DFT results

thallium cobalt trichloride [No. 194], (10-10) face, d_slab = 5.9 Å by PBEsol+SOC => work function φ 5.19 eV
MgCd3SSe3 [Cm], (010) surface, 8.5 Å film by HSEsol => computed E_gap 2.71 eV
Sr2CdO3 [No. 71], neutral vacant Sr site, 30 atoms/cell by r2SCAN => computed largest gap near EF 2.289 eV, computed HOMO-LUMO gap 0.000 eV
AuAlS2 [No. 13], (010) face, d_slab = 7.1 Å by r2SCAN+rVV10 => E_vac − E_CBM 3.67 eV
Ca5P3H [P63/mcm], neutral P vacancy, 36-atom cell, from the pure elements by PBEsol => defect formation enthalpy ΔHf 4.00 eV
niobium diselenide [No. 194], Bi-on-Se substitution (site 2 of 2), 1 in every 32 substituted by r2SCAN+D3(BJ) => lattice parameter a 3.464 angstrom, c lattice constant 25.25 angstrom, ⟨d⟩ from the doped site to its 3 NNs 2.962 angstrom, per-atom volume change ΔV/V0 0.644 %
In2NAs [P1], neutral N vacancy (site 3 of 3), 24-atom cell by r2SCAN => computed HOMO-LUMO gap 0.000 eV
In8Te3Se2S3 [No. 8], neutral vacant Se site (site 1 of 2), 48 atoms/cell by r2SCAN+SOC => mean density of states in a window of roughly ±0.4 eV centred on EF 0.291 states/eV per atom
Ti4AlSnC2 [P-6m2] by r2SCAN => lattice parameter a 3.111 angstrom, c lattice constant 13.71 angstrom
barium stannate [No. 15] by mBEEF => computed E_gap 3.14 eV [experiment: BaSnO3 (cubic): band gap 2.95 eV (single crystal, indirect, undoped, optical absorption)]
LaPdIn2 [No. 63], (001) face, d_slab = 18.7 Å by mBEEF => work function φ 4.00 eV
Ni6Zn2C [Fm-3m], neutral Ni-on-Zn antisite, 36-atom cell by PBEsol => mean density of states in a window of roughly ±0.4 eV centred on EF 0.691 states/eV per atom, spin polarization near the Fermi level -11.21 %, cell spin magnetic moment 1.207 μB, largest atomic spin magnetic moment 0.613 μB
strontium zirconium selenide [No. 62], (010) face, d_slab = 3.9 Å by HSE06 => valence band maximum below the vacuum level 6.70 eV
Y2Sc2O [P4/mmm], neutral Sc-on-Y antisite, 30-atom cell, from the pure elements by MACE-MPA-0 (machine-learned potential) (remark: doubtful: it relaxed to a cell whose proportions differ from the given one's by over 8%) => defect formation enthalpy ΔHf 0.19 eV
Ag3Cu [P4/nmm] by optPBE-vdW => mean density of states in a window of roughly ±0.4 eV centred on EF 0.291 states/eV per atom
Au2Ag3Zn6 [No. 12], (001) face, d_slab = 10.0 Å by HSE06 (remark: doubtful: it includes the strain energy of another functional's geometry) => surface formation energy 0.83 J/m2
MgTiIrAl [No. 216], (110) face, d_slab = 17.5 Å by LDA (remark: doubtful: it includes the strain energy of another functional's geometry) => surface formation energy 2.04 J/m2
CsI2Br [Pnma], neutral Br interstitial, 32-atom cell, from the pure elements by SevenNet-l3i5 (machine-learned potential) (remark: doubtful: the cell, or its vacuum, may be too small for this result) => defect formation enthalpy ΔHf 0.19 eV
inverse Heusler Fe2CoGe, Cu-on-Co substitution, dopant: Cu, 25% by OFR2 => mean density of states in a window of roughly ±0.4 eV centred on EF 0.494 states/eV per atom, spin polarization near the Fermi level -4.14 %, cell spin magnetic moment 20.87 μB, largest atomic spin magnetic moment 2.653 μB
2H-tin disulfide, Mn-on-Sn substitution, 1 in every 9 substituted by optB88-vdW => cell spin magnetic moment 2.998 μB, largest atomic spin magnetic moment 2.895 μB
U3WN8 [No. 221] by HISS => computed E_gap 1.69 eV
ZnMoN2 [No. 186] by r2SCAN => heat of formation -0.43 eV/atom
K2PbSeTe [No. 2], Sn-on-Pb substitution, 1 in every 6 substituted by LDA (remark: doubtful: it includes the strain energy of another functional's geometry) => substitution energy E_sub -0.14 eV
Ti3InN [No. 166], Nb-on-Ti substitution, 1 in every 21 substituted by HSE06 => computed HOMO-LUMO gap 0.000 eV